DFT results

Mg4CdZnO6 (C2/m), neutral Cd-on-Zn antisite, 48-atom cell, from the pure elements
functional: SevenNet-l3i5 (machine-learned potential)
defect formation energy: 0.74 eV

TiRhCoZn (F-43m), (110) surface, 8.3 Å film
functional: OFR2
work function: 4.48 eV